First-principles data

compound; space group; case; functional; remark; result
ordered Hf₀.₅Zr₀.₅O₂; P2₁, #4; Li interstitial (Liᵢ), an ordered alloy; DD-RSH-CAM; this charge state isn't settled; distance between Li and its nearest neighbor O in the -1 charge state 1.80 Å
MgZnO2; Pmc21; interstitial Li, an ordered alloy; DD-RSH-CAM; -; distance between Li and its nearest neighbor O in the +1 charge state 1.93 Å